{"compound": "C10H4F3NO2S", "space_group": "#14", "method": "r2SCAN+D3(BJ)", "remark": "without LO-TO splitting", "highest zone-center phonon frequency [cm⁻¹]": 3266}
{"compound": "NaScBi2O6", "space_group": "#146", "method": "DFT (PBEsol)", "remark": "doubtful", "hole mass (harmonic mean over directions) [m_e]": 1.662}
{"compound": "Ti4AgAl5", "space_group": "P4/mmm", "method": "DFT (PBEsol)", "volume [Å³ per atom]": 16}
{"compound": "Cd2HgO3", "space_group": "#44", "method": "DFT (r2SCAN)", "volume [Å³ per atom]": 17}
{"compound": "K2TaNbO6", "space_group": "Cm", "system": "+2% uniaxial strain along [001]", "method": "r2SCAN+D3(BJ)-ATM", "hole mass (harmonic mean over directions) [m_e]": 1.639}
{"compound": "C10H4N4S4", "space_group": "P21/c", "method": "rVV10", "formation energy [eV per atom]": 0.1}
{"compound": "gamma''-NbNi3", "space_group": "I4/mmm", "method": "DFT (r2SCAN)", "remark": "doubtful: it includes the strain energy of another functional's geometry", "formation energy [eV per atom]": -0.3, "measured": "NbNi3 (δ): formation enthalpy -130 kJ/mol"}
{"compound": "Sc2VAsO8", "space_group": "#38", "system": "biaxial ε∥ = +1.5%, (001) plane", "method": "hybrid DFT (HSE06)", "onset of strong absorption (10 per μm) [eV]": 5.486, "reflectance at 589 nm [%]": 9.540, "refractive index at 589 nm": 1.894, "extinction coefficient at 589 nm": 0.000, "refractive index at 193 nm": 1.988, "extinction coefficient at 193 nm": 0.630}
{"compound": "In4GaAs5", "space_group": "#166", "method": "BLYP", "remark": "doubtful", "density of states within about 0.2 eV of the Fermi level [states/eV per atom]": 0.546}
{"compound": "ScGe2BiTe5", "space_group": "#160", "method": "DFT (LDA)", "formation energy [eV per atom]": -0.4}
{"compound": "m-ZrO2", "method": "DFT (r2SCAN)", "shortest distance from O to its first shell of neighbours [Å]": 2.056, "longest distance from O to its first shell of neighbours [Å]": 2.266}
{"compound": "D022 NbPd3", "space_group": "I4/mmm", "system": "-2.4% biaxial strain in the (001) plane", "method": "DFT (PBEsol)", "remark": "doubtful: the average over energy may be far from the value at the Fermi level itself, and can even change the other way", "density of states within about 0.2 eV of the Fermi level [states/eV per atom]": 0.477}
{"compound": "C8H8I4", "space_group": "P21/c", "method": "DSH", "calculated smallest direct gap [eV]": 4.581}
{"compound": "LuCr4Cu3O12", "space_group": "Im-3", "method": "DFT (PBEsol)", "elastic constant C44 [GPa]": 105.5, "largest spin moment on one atom [μB]": 1.729, "Poisson's ratio (Hill average)": 0.301, "longitudinal speed of sound in a polycrystal [km/s]": 7.548, "transverse speed of sound in a polycrystal [km/s]": 4.024, "elastic Debye temperature [K]": 637.0}
{"compound": "Ru2Ir9Co", "space_group": "#123", "system": "at p = 3 GPa", "method": "BLYP", "net magnetic moment [μB per atom]": 0.1}
{"compound": "HfRu2Cu", "space_group": "#123", "method": "DFT (PBEsol)", "calculated band gap [eV]": 0.0}
{"compound": "La3Pd2Ge4", "space_group": "#12", "system": "uniaxial [010] strain of +0.5%", "method": "DFT (r2SCAN)", "volume [Å³ per atom]": 23}
{"compound": "HfVS4", "space_group": "P-3m1", "method": "MS-B86bl", "density of states within about 0.2 eV of the Fermi level [states/eV per atom]": 0.319, "spin polarisation near the Fermi level [%]": 93.25, "largest spin moment on one atom [μB]": 1.312}
{"compound": "Sn4S3Te", "space_group": "#38", "method": "DFT (PBEsol)", "volume [Å³ per atom]": 26}
{"compound": "PtZn7", "space_group": "#225", "system": "biaxial ε∥ = +1%, (110) plane", "method": "DFT (PBEsol)", "remark": "doubtful: the k-mesh, or the interpolation on it, may be too coarse", "energy relative to the unstrained cell [meV/atom]": 1.226, "mean in-plane stress, positive in tension [GPa]": 1.831}
{"compound": "AuSn2Sb3", "space_group": "#9", "method": "optB88-vdW", "density of states within about 0.4 eV of the Fermi level [states/eV per atom]": 0.193}
{"compound": "BaMn2As2O", "space_group": "P4/mmm", "system": "spins up-up-down", "method": "DFT (PBEsol)", "mean distance to the nearest neighbour [Å]": 2.399}
{"compound": "LuNi4Ga2Al", "space_group": "#166", "system": "biaxial ε∥ = +0.5%, (10-10) plane", "method": "DFT (r2SCAN)", "lattice constant a [Å]": 4.028, "lattice constant c [Å]": 23.44, "density [g/cm³]": 8.673, "mean distance to the nearest neighbour [Å]": 2.424, "shortest distance from Ga to its first shell of neighbours [Å]": 2.376, "longest distance from Ga to its first shell of neighbours [Å]": 3.139}
{"compound": "MgZn3Te4", "space_group": "P-43m", "method": "DFT (PBEsol)", "hole mass (harmonic mean over directions) [m_e]": 0.226, "shear modulus (Hill average) [GPa]": 19.43, "Young's modulus (Hill average) [GPa]": 51.12, "elastic constant C11 [GPa]": 63.03, "elastic constant C12 [GPa]": 37.59}